DFT results

compound, space group, system, method, remark, result
wurtzite GaN, P63mc, "B on Ga's site next to P on N's site, charge +1, spin 1/2, about Cs symmetry, nucleus: Ga with 4 N at 1.93 to 2.00 Å, 4.37 Å from the atom with the most spin, mean of 2 alike", DD-PBE0 on HSE06 geometries, this charge is never the stable one, ⁶⁹Ga quadrupole coupling constant 12.0 MHz; local spin population from Voronoi analysis 0.003 electrons
beta-Ga2O3, C2/m, "Al on Ga's site next to Ti on Ga's site, charge 0, spin 1/2, on the Ga site with 6 O at a mean 2.00 Å and the Ga site with 6 O at a mean 2.00 Å, about C1 symmetry, nucleus: Ga with 4 O at 1.83 to 1.86 Å, 3.46 Å from the atom with the most spin", DFT-HSE06, -, ⁶⁹Ga quadrupole coupling constant 15.0 MHz; η 0.81; local spin population from Voronoi analysis 0.000 electrons